Compound & System & Theory & Remark & Minimum O–Ga bond length [Å] & Length of the longest oxygen–gallium bond [Å] & Oxygen–gallium bond distance to the adsorbate [Å] \\
\hline
(010)-oriented β-Ga$_2$O$_3$ with a hydroxylated surface (terminal OH: 5.8 × 10¹⁴ cm⁻², bridging OH: 5.8 × 10¹⁴ cm⁻²) & surface O atom (bonded to 2 Ga, and to Ga of the adsorbate; 1.7 Å below the adsorbate-free surface's top heavy atom) beside the adsorbed product of the step O-GaEt2* + O3 → O-GaEt(CH2CH2-OOOH)* (earlier: GaEt3 binds at O-H and loses Et as C2H6), 0.73 nm⁻² coverage & r2SCAN+rVV10 & the product may have lower forms & 1.86 & 1.92 & 1.92 \\